First-principles data

compound  symmetry  case  method  remark  calculated direct band gap [eV]
monoclinic Pb$_{6}$SSe$_{5}$  C2/m  +0.5% equibiaxial strain in (100)  GGA-PBEsol  doubtful: the gap is so narrow that the bands may be crossed or inverted  0.188